{"compound": "LaYInGa", "space_group": "F-43m, #216", "system": "(110) slab, t_film = 7.9 Å", "method": "r2SCAN+SOC", "DOS within ~0.2 eV of E_F [states/eV per atom]": 1.111}
{"compound": "AlIn₃Br₁₂", "space_group": "C2, #5", "method": "r2SCAN+D3(BJ)", "volume [Å³ per atom]": 30.3}
{"compound": "GeSiN₂O", "space_group": "Cc, #9", "system": "substitutional Ga on the Si site, 25% Ga doping", "method": "PBEsol", "reflectance R at λ = 589 nm [%]": 8.822, "589 nm refractive index": 1.835, "optical extinction coefficient at a wavelength of 589 nm": 0.116, "193 nm refractive index": 2.253, "optical extinction coefficient at a wavelength of 193 nm": 0.663}
{"compound": "Ir₆Al₂B", "system": "thin film exposing the (111) face, ≈9-Å-thick layer with the outermost Al substituted by Cd, indices in the ordered crystal's lattice basis", "method": "HSEsol", "calculated band gap E_g [eV]": 0.00}
{"compound": "Cd7S6Se", "space_group": "R3m", "system": "Te substituting for S (site 2 of 6), 1 in 18", "method": "AM05", "calculated largest energy gap near the Fermi level [eV]": 0.912, "calculated energy gap between occupied and unoccupied states [eV]": 0.912}
{"compound": "VCr₃", "space_group": "P4/mmm, #123", "system": "neutral Cr on the vanadium site, 32-atom supercell, Cr-rich conditions", "method": "PET-OMat-S (machine-learned potential)", "defect formation enthalpy ΔH_f [eV]": -0.06}
{"compound": "YTlP₂Se₆", "space_group": "P2₁, #4", "system": "substitutional Cl on the Se site (site 6 of 6), 4.17% Cl doping", "method": "r²SCAN", "a-axis lattice constant [Å]": 6.779, "b-axis lattice constant [Å]": 7.580, "c [Å]": 10.49, "⟨d_NN⟩ at the dopant site [Å]": 2.726, "volume change per atom [%]": 0.173}
{"compound": "V2PdAgS4", "space_group": "P-3m1", "method": "r²SCAN", "enthalpy of formation [eV atom⁻¹]": -0.84}
{"compound": "Ti₅Si₃O", "space_group": "P6₃/mcm, #193", "system": "neutral O vacancy, 36-atom supercell, elemental reference states", "method": "HSE06", "remark": "doubtful: it includes the strain energy of another functional's geometry", "defect formation enthalpy ΔH_f [eV]": 4.68}
{"compound": "Ga₆AlAs₇", "space_group": "C2, #5", "system": "neutral interstitial F atom, 56-atom supercell, elemental reference states", "method": "PBEsol", "defect formation enthalpy ΔH_f [eV]": -2.34}
{"compound": "V₃WB₈", "space_group": "P6/mmm, #191", "method": "PBEsol", "isotropic aggregate V_S [km/s]": 5.535, "Debye temperature Θ_D from the average sound velocity [K]": 912.6}
{"compound": "Pt7Ag5", "space_group": "Pmm2", "system": "neutral Pt-on-Ag antisite (next to 5 Ag and 7 Pt), 36-atom cell", "method": "r²SCAN", "DOS within ~0.4 eV of E_F [states/eV per atom]": 0.747}
{"compound": "Ga₂SeS", "space_group": "Pm, #6", "system": "2D sheet, 1L", "method": "LDA", "directional harmonic mean hole mass ⟨1/m_h*⟩⁻¹ [m₀]": 3.008}
{"compound": "MnFeNi₂", "space_group": "R3m, #160", "system": "(11-20) slab, t_film = 7.3 Å", "method": "PBEsol", "remark": "doubtful", "DOS within ~0.2 eV of E_F [states/eV per atom]": 1.289, "spin polarization around the Fermi energy [%]": -25.09, "largest local magnetic moment (spin contribution) [μ_B]": 3.185}
{"compound": "WIr₂In", "space_group": "P4/mmm, #123", "system": "(110) slab, t_film = 16.1 Å", "method": "HSE06", "WF [eV]": 4.64}
{"compound": "SrYPt₂Ga₂", "space_group": "C2/m, #12", "system": "neutral Pt vacancy, 24 atoms/cell", "method": "r²SCAN", "DOS within ~0.4 eV of E_F [states/eV per atom]": 0.588}
{"compound": "Nb₂IrPd", "space_group": "P4/mmm, #123", "system": "(110) slab, t_film = 6.0 Å", "method": "r²SCAN", "DOS within ~0.2 eV of E_F [states/eV per atom]": 0.791}
{"compound": "Cu₃AsS₄", "space_group": "P-43m, #215", "system": "neutral interstitial K atom, 32 atoms/cell", "method": "r²SCAN", "DOS within ~0.4 eV of E_F [states/eV per atom]": 0.337}
{"compound": "CrRh₂Te₄", "space_group": "C2/m, #12", "system": "(001) slab, t_film = 11.8 Å", "method": "r²SCAN", "net magnetization [μ_B/atom]": 0.47}
{"compound": "Ga2SnTe", "space_group": "I-42d", "method": "PET-OMat-S (machine-learned potential)", "B_0 [GPa]": 35}
{"compound": "SiGe", "space_group": "Cm, #8", "method": "MACE-MPA-0 (machine-learned potential)", "volume [Å³ per atom]": 21.7}
{"compound": "ZrCoGa", "space_group": "P-62m, #189", "system": "(10-10) slab, t_film = 19.8 Å", "method": "PET-MAD-S 1.6 (machine-learned potential)", "specific surface energy [J/m2]": 2.05}
{"compound": "ScAlN₂", "space_group": "Pmm2, #25", "system": "neutral Al vacancy (site 1 of 3), 48 atoms/cell", "method": "PBEsol", "calculated largest energy gap near the Fermi level [eV]": 0.895, "calculated energy gap between occupied and unoccupied states [eV]": 0.000}
{"compound": "Fr₄Na₃LiTe₄", "space_group": "I-42m, #121", "method": "r2SCANh", "calculated band gap E_g [eV]": 2.71}